Computed values

Within harmonic transition-state theory on RPBE//rev-vdW-DF2, the surface reaction TaF5* + AlCl2* ⟶ TaF4* + AlCl2F* on the Al-terminated Al3Ta(110) slab is found to have a log10 of the forward rate constant in s⁻¹ (200 °C, per site at unit coverages) of 11.4, a log10 of the forward rate constant in s⁻¹ (300 °C, per site at unit coverages) of 11.6, a log10 of the forward rate constant in s⁻¹ (400 °C, per site at unit coverages) of 11.8 and a log10 of the backward rate constant in s⁻¹ (300 °C, per site at unit coverages) of 3.3.

The La_{Zr} defect in monoclinic ZrO2 [P2_1/c] (charge +1, spin 1, about C1 symmetry, nucleus: Zr with 7 O at 2.03 to 2.45 Å, 2.06 Å from the atom with the most spin) was studied in PBEsol on HSE06 geometries (remark: a lower, rearranged state exists; the isotropic part is numerically unsure by about 3 MHz; the isotropic part lacks core polarization), where its isotropic ⁹¹Zr hyperfine coupling a equals 4.54 MHz.